Simulation summary

## PdPtS4Cl4 in P-1
HISS results
calculated bandgap energy: 0.57 eV

## AsGa4In2NP4 in P1
DD-RSH-CAM results
calculated bandgap energy: 1.00 eV

## O3W in P21/c
hybrid DFT (HSE06) results
calculated bandgap energy: 3.01 eV
observed: O3W (phase not stated): band gap 2.6 eV (direct)

## Ge2SnTe2Ti in P4mm
hybrid DFT (HSE06) results
calculated bandgap energy: 0.00 eV

## MgCdZnSe3 in Cm
HSEsol results
calculated bandgap energy: 2.24 eV

## SSc2 in P4/nmm, +1.5% biaxial strain parallel to (100), zero out-of-plane strain
DFT (PBEsol) results
calculated bandgap energy: 0.00 eV

## Hg2SeTe2Zn in Imm2
hybrid DFT (HSE06) results
calculated bandgap energy: 0.36 eV

## Ni3Sr2 in P-3m1
hybrid DFT (HSE06) results
calculated bandgap energy: 0.00 eV

## ordered Rb0.5Li0.5Cl in P4/nmm
r²SCAN+D3(BJ) results
calculated bandgap energy: 5.76 eV

## B2O4Zn in C2/c
hybrid DFT (HSE06) results
calculated bandgap energy: 6.50 eV

## Ge2HfO8Ti in I-4
TPSSh results
calculated bandgap energy: 3.72 eV

## RhTi2 in I4/mmm, (100) biaxial strain, ε = -1%
DFT-LDA results
calculated bandgap energy: 0.00 eV
observed: unstrained RhTi2 (phase not stated): band gap 0 eV (a metal, no gap)

## Al3Ru4W in Pmmm
MS1 results
calculated bandgap energy: 0.00 eV

## Ca3AlO in Pm-3m
hybrid DFT (HSE06) results
calculated bandgap energy: 0.00 eV

## AuPt2 in I4/mmm, with the lattice vectors of Pt2Pd
DFT (r2SCAN) results
calculated bandgap energy: 0.00 eV

## Ba2CaO6Ta in C2/m
hybrid DFT (HSE06) results
calculated bandgap energy: 0.00 eV

## CdHg2ZnSTe3 in Amm2
HISS results
calculated bandgap energy: 0.60 eV

## ordered LaTe0.5S0.5 in R-3m
hybrid DFT (HSE06) results
calculated bandgap energy: 0.00 eV

## As2BiCsZn4 in P4/mmm, [001] axis strained uniaxially by -2%
DFT (PBEsol) results
calculated bandgap energy: 0.00 eV

## hexagonal Co3N
HSE12s results
calculated bandgap energy: 0.00 eV

## SeTeW in C2/m, (100) biaxial strain, ε = -1%
vdW-DF-cx results
calculated bandgap energy: 0.00 eV

## Al3InNP3 in Cm
PBE0 results
calculated bandgap energy: 2.06 eV

## AgHg2InS4 in I-42m, +3% uniaxial strain along [001], other dimensions held
r²SCANh results
calculated bandgap energy: 0.83 eV

## AlPSeZn in R3m, (0001) biaxial strain, ε = +2.4%
rSCAN results
calculated bandgap energy: 2.33 eV

## As4BeHgPb2 in I-42m, with the lattice vectors of BeHgSn2As4
HSEsol results
calculated bandgap energy: 0.00 eV

## Ag4Cl2CuN in Immm
hybrid DFT (HSE06) results
calculated bandgap energy: 1.08 eV

## Li3PSe4 in Pmn21, under 3 GPa
GW (G0W0@HSE06) results
calculated bandgap energy: 3.69 eV

## Ba4SnSiSe8 in Pm
hybrid DFT (HSE06) results
calculated bandgap energy: 2.55 eV

## CsTe4TlY2 in P-6m2
HLE16 results
calculated bandgap energy: 1.87 eV

## CaFHO in R3m, +1.6% biaxial strain parallel to (0001), zero out-of-plane strain
DFT (PBEsol) results
calculated bandgap energy: 4.85 eV

## AlGaTe3 in Cc, -2% biaxial strain in the (100) plane
DFT (r2SCAN) results
calculated bandgap energy: 0.81 eV

## zinc-blende CoN, under 6 GPa
PBEsol+DMFT results
calculated bandgap energy: 0.00 eV